| compound | symmetry | system | experimental value | theory | workfunction [eV] |
|---|---|---|---|---|---|
| monoclinic Al₄RuOs(110) surface | C2/m, #12 | 8.8 Å thick film | - | PBEsol | 4.37 |
| tetragonal WSi2 | I4/mmm | (001) surface, 11.7 Å film | WSi2 (I4/mmm): work function = 4.62 eV | PW91 | 4.52 |
| rhombohedral VNbCO(112̄0) surface | R3m, #160 | 7.6 Å thick film | - | r2SCAN | 3.69 |
| Ta2AsP | Imm2 | (010) surface, 5.1 Å film | - | PBE | 4.51 |
| cubic SnTi₃(111) surface | Pm3̄m, #221 | 9.6 Å thick film | - | revPBE | 3.84 |
| CoAg | P-6m2 | (11-20) surface, 9.3 Å film | - | PBEsol | 4.33 |
| AuCuIn8 | C222 | (010) surface, 17.9 Å film | - | PBE | 3.90 |
| rhombohedral Si₃C(112̄0) surface | R3m, #160 | 9.9 Å thick film | - | PBE | 4.62 |
| tetragonal In₄CuAg(100) surface | I422, #97 | 6.9 Å thick film | - | vdW-DF2 | 4.02 |
| tetragonal Au₄Ti(001) surface | I4/m, #87 | 5.9 Å thick film | - | PBEsol | 4.61 |
| tantalum disulfide | - | 2D sheet, with +1% equibiaxial strain applied in the sheet plane | - | PBE | 5.95 |
| rock-salt zirconium nitride(001) surface | - | 6.9 Å thick film | ZrN (Fm-3m): work function = 3.9 eV | LDA | 2.70 |